{"compound": "α-cristobalite SiO2(101) with an F coverage of 4.9 nm⁻²", "system": "etch step F2(g) → 2 F (near the surface, with no covalent bond to it), with none of the surface's bonds parted, where F isn't free, but shares its unpaired electron with O, 2.0 Å away (the first reaction of F2 near the Si-O back bond of (*O)SiF3; once the site has reacted with 2 HF), 1.63 nm² slab cell", "method": "r2SCAN+rVV10", "remark": "its electronic state is in doubt", "Bader charge of the reacting Si atom at the transition state [e]": 3.39, "Bader charge of the reacting O atom at the transition state [e]": -1.67}
{"compound": "amorphous Si3N4 surface with 4.3 NH2 nm⁻² and 4.3 NH nm⁻²", "system": "reaction C5H7O2* + H2 → Hacac + H* at a full inhibitor layer of acetylacetone (enol) (bound by Hacac + NH2* → C5H7O2* + NH3; 3.4 per nm²), in-plane cell area 1.16 nm²", "method": "r2SCAN+rVV10", "remark": "one patch of a glass that a learned potential made; the slab has a lower form", "Bader charge of the reacting Si atom at the transition state [e]": 3.20}
{"compound": "4H-SiC(000-1), with one F on each top C atom", "system": "etch step F2(g) → F (near the surface, with no covalent bond to it) + F (on its neighbour Si), with the surface's C-Si parted (the first reaction of F2 near the C-Si back bond of (*Si)3CF), 0.98 nm² slab cell", "method": "r2SCAN+rVV10", "remark": "on the hexagonally stacked one of this polytype's two terraces", "Bader charge of the reacting Si atom at the transition state [e]": 2.83, "Bader charge of the reacting C atom at the transition state [e]": -1.55}